First-principles data

1. Ti3AlGe [Pm-3m]: PET-OMAD-S (machine-learned potential) volume 19.9 Å3/atom